BaSrTi2O6 (BST 50/50) in P4/mmm, +1.5% [001] uniaxial strain, lateral dimensions fixed by GGA-PBE -> mean distance to the nearest neighbour 2.159 Å, shortest distance from Sr to its first shell of neighbours 2.791 Å, longest distance from Sr to its first shell of neighbours 2.820 Å